Simulation summary

dysprosium dihydride (111) contact to zinc diselenide (100)
functional: r2SCAN+rVV10 with HSE06 band edges
remark: this method failed a lab check: a barrier's change between two metals on one substrate; 4f levels left out
electron injection barrier: 0.70 eV
hole injection barrier: 0.96 eV

MoNi3/aluminum nitride (0001) metal-semiconductor junction
functional: r2SCAN with HSE06 band edges
remark: this method failed its lab check
electron injection barrier: 2.56 eV
hole injection barrier: 3.05 eV

tungsten disilicide (110)–single-layer zirconium diselenide interface
functional: r2SCAN+rVV10 with HSE06 band edges
remark: this method failed a lab check: a barrier's change between two contacts, against spectra
electron injection barrier: 0.307 eV
hole injection barrier: 0.735 eV

zinc(0001)–single-layer platinum disulfide interface
functional: r2SCAN+rVV10 with HSE06 band edges
remark: this method failed a lab check: a barrier's change between two contacts, against spectra
electron injection barrier: 0.631 eV
hole injection barrier: 2.019 eV